DFT results

rutile HfO₂
functional: DFT (PBEsol)
lattice constant a: 4.811 Å
c-axis length: 3.198 Å
crystal density: 9.444 g cm⁻³
mean NN distance: 2.076 Å
shortest Hf–neighbor distance in the first coordination shell: 2.076 Å
longest Hf–neighbour distance in the first coordination sphere: 2.077 Å
experimental value: HfO2 (phase not stated): density = 10.2 g/cm³